Formula & Method & Remark & log10 k_fwd (s⁻¹) at 200 °C & log10 k_fwd (s⁻¹) at 300 °C & log10 k_fwd (s⁻¹) at 400 °C & Base-10 logarithm of the per-site reverse rate constant in s⁻¹ at 300 °C and unit coverages \\
\hline
CH2CCHC* → CHCCHC* + H* on Ru(10-11) & harmonic transition-state theory on r2SCAN+rVV10//rev-vdW-DF2 & the same calculation in rev-vdW-DF2 missed its lab check on barriers & 11.3 & 11.6 & 11.9 & 6.4 \\